First-principles data

iron(III) oxyfluoride [P21/c] by r²SCAN+U => magnetic moment 0.00 μB per atom